First-principles data

Formula & Space group & System & Theory & Remark & Result \\
\hline
CoMgIn3 & Pm-3m & - & rVV10 & - & D(E) averaged from about 0.4 eV below to about 0.4 eV above E$_F$ 0.521 states/eV per atom; VRH shear modulus G 15.04 GPa; Young's modulus (Voigt–Reuss–Hill average) 40.81 GPa; single-crystal elastic constant C11 116.0 GPa; single-crystal elastic constant C12 13.01 GPa; single-crystal elastic constant C44 4.35 GPa \\
tetragonal Ca3 Co4 Si4 & No. 121 & - & SCAN+rVV10 & - & D(E) averaged from about 0.4 eV below to about 0.4 eV above E$_F$ 0.525 states/eV per atom \\
tetragonal Ga1 La1 Rh1 & No. 129 & Zn$_\text{Ga}$, substituted fraction x = 1/8 & HISS & - & D(E) averaged from about 0.4 eV below to about 0.4 eV above E$_F$ 0.548 states/eV per atom \\
cubic B1 Ir6 Zr2 & No. 225 & - & r²SCAN & - & D(E) averaged from about 0.4 eV below to about 0.4 eV above E$_F$ 0.368 states/eV per atom \\
cubic Mn8 N1 & No. 225 & P$_\text{N}$, substituted fraction x = 1/4 & MGGAC & - & D(E) averaged from about 0.4 eV below to about 0.4 eV above E$_F$ 0.725 states/eV per atom; spin polarization near the Fermi level -26.65 %; M$_{tot}$ per cell 109.7 Bohr magnetons; maximum local spin moment 3.821 Bohr magnetons \\
TaTi5O12 & C2/m & S substituting for O (site 2 of 5), 1 in 24 & PBEsol+U & - & D(E) averaged from about 0.4 eV below to about 0.4 eV above E$_F$ 0.464 states/eV per atom \\
cubic Ir1 La1 Y1 Zn1 & No. 216 & Gd$_\text{La}$, substituted fraction x = 1/8 & HSE & - & D(E) averaged from about 0.4 eV below to about 0.4 eV above E$_F$ 0.447 states/eV per atom; spin polarization near the Fermi level -0.19 %; M$_{tot}$ per cell 7.16 Bohr magnetons; maximum local spin moment 7.125 Bohr magnetons \\
tetragonal In1 Pt9 Ti2 & No. 123 & W$_\text{Ti}$, substituted fraction x = 1/4 & HISS & - & D(E) averaged from about 0.4 eV below to about 0.4 eV above E$_F$ 0.243 states/eV per atom \\
tetragonal Bi1 Mg1 Pd5 & No. 123 & neutral Mg$_\text{i}$, 28-site supercell & GGA-PBEsol & - & D(E) averaged from about 0.4 eV below to about 0.4 eV above E$_F$ 0.363 states/eV per atom \\
hexagonal La1 Ni1 P1 & No. 194 & O$_\text{P}$, substituted fraction x = 1/12 & LDA & - & D(E) averaged from about 0.4 eV below to about 0.4 eV above E$_F$ 0.556 states/eV per atom \\
cubic Al1 Mo1 V6 & No. 200 & Sn$_\text{Al}$, substituted fraction x = 1/4 & r2SCAN+D3(BJ)-ATM & - & D(E) averaged from about 0.4 eV below to about 0.4 eV above E$_F$ 0.965 states/eV per atom \\
cubic Cu7 Sn1 & No. 225 & neutral Cu$_\text{Sn}$, 32-site supercell & AM05 & - & D(E) averaged from about 0.4 eV below to about 0.4 eV above E$_F$ 0.286 states/eV per atom \\
V9W & P21/m & - & HSE & - & D(E) averaged from about 0.4 eV below to about 0.4 eV above E$_F$ 1.160 states/eV per atom \\
orthorhombic Ba3 Ir3 Ni1 Ru2 Sb6 & No. 22 & - & r2SCAN+rVV10 & - & D(E) averaged from about 0.4 eV below to about 0.4 eV above E$_F$ 0.571 states/eV per atom \\
rhombohedral Hf3 N8 Ti1 Zr3 & No. 166 & neutral V$_\text{N}$ (6-fold site), 60-site supercell & r²SCAN & doubtful & D(E) averaged from about 0.4 eV below to about 0.4 eV above E$_F$ 0.220 states/eV per atom \\
tetragonal Ga5 Ir1 Zr1 & No. 123 & Ta$_\text{Zr}$, substituted fraction x = 1/4 & GGA-PBEsol & - & D(E) averaged from about 0.4 eV below to about 0.4 eV above E$_F$ 0.404 states/eV per atom \\
LaZn2In & Pmma & Cd substituting for In, 1 in 8 & HSE & - & D(E) averaged from about 0.4 eV below to about 0.4 eV above E$_F$ 0.340 states/eV per atom \\
rhombohedral ordered Ta$_{1.5}$Nb$_{1.5}$Pt & No. 155 & neutral Pt$_\text{Nb}$, 32-site supercell & r2SCAN+SOC & - & D(E) averaged from about 0.4 eV below to about 0.4 eV above E$_F$ 0.847 states/eV per atom \\
monoclinic Ba1 Ir1 O3 & No. 15 & Ca$_\text{Ba}$ (10-fold site), substituted fraction x = 1/6 & GGA-PBEsol & - & D(E) averaged from about 0.4 eV below to about 0.4 eV above E$_F$ 0.593 states/eV per atom \\
tetragonal As2 Au1 Ge1 & No. 122 & neutral V$_\text{As}$, 32-site supercell & r²SCAN & - & D(E) averaged from about 0.4 eV below to about 0.4 eV above E$_F$ 0.413 states/eV per atom \\
tetragonal In5 Pt1 & No. 140 & - & GGA-PBEsol & - & D(E) averaged from about 0.4 eV below to about 0.4 eV above E$_F$ 0.288 states/eV per atom \\
trigonal C6 Si3 Ta2 Ti1 & No. 156 & N$_\text{C}$ (site 5 of 6), substituted fraction x = 1/18 & GGA-PBEsol & - & D(E) averaged from about 0.4 eV below to about 0.4 eV above E$_F$ 0.317 states/eV per atom \\
tetragonal Ga2 La5 Sn1 & No. 140 & neutral Ga$_\text{La}$ (6-fold site), 32-site supercell & r2SCAN+SOC & - & D(E) averaged from about 0.4 eV below to about 0.4 eV above E$_F$ 0.837 states/eV per atom \\
trigonal Ga2 Ge2 La1 & No. 164 & neutral Ge$_\text{i}$, 30-site supercell & r²SCAN & - & D(E) averaged from about 0.4 eV below to about 0.4 eV above E$_F$ 0.316 states/eV per atom \\
rhombohedral Ge2 Si5 Sn7 & No. 160 & As$_\text{Ge}$ (next to 1 Si and 3 Sn), substituted fraction x = 1/6 & r2SCAN+SOC & - & D(E) averaged from about 0.4 eV below to about 0.4 eV above E$_F$ 0.186 states/eV per atom \\
rhombohedral Al6 Pt1 Si4 Tb2 & No. 166 & - & r²SCAN & - & D(E) averaged from about 0.4 eV below to about 0.4 eV above E$_F$ 0.680 states/eV per atom; spin polarization near the Fermi level -64.27 %; maximum local spin moment 5.751 Bohr magnetons \\
SrPdAgSi2 & I-4m2 & Zr substituting for Sr, 1 in 5 & GGA-PBEsol & - & D(E) averaged from about 0.4 eV below to about 0.4 eV above E$_F$ 0.400 states/eV per atom \\
tetragonal Ca1 Ni1 Si3 & No. 107 & neutral V$_\text{Ca}$, 25-site supercell & HSE & - & D(E) averaged from about 0.4 eV below to about 0.4 eV above E$_F$ 0.256 states/eV per atom \\
C15 TaCr$_2$ & - & Cd$_\text{Ta}$, substituted fraction x = 1/8 & LDA & - & D(E) averaged from about 0.4 eV below to about 0.4 eV above E$_F$ 0.873 states/eV per atom \\
orthorhombic Cu1 In4 Ir1 & No. 69 & - & r²SCAN & - & D(E) averaged from about 0.4 eV below to about 0.4 eV above E$_F$ 0.494 states/eV per atom \\
tetragonal In1 Pd2 Si1 Sr1 & No. 129 & - & HISS & - & D(E) averaged from about 0.4 eV below to about 0.4 eV above E$_F$ 0.421 states/eV per atom \\
tetragonal Hg19 Rb5 & No. 87 & - & v2-sregTM & - & D(E) averaged from about 0.4 eV below to about 0.4 eV above E$_F$ 0.373 states/eV per atom \\